* Al$_{3}$Ho (P6$_{3}$/mmc), (30-31) slab: r2SCAN work function Φ 3.86 eV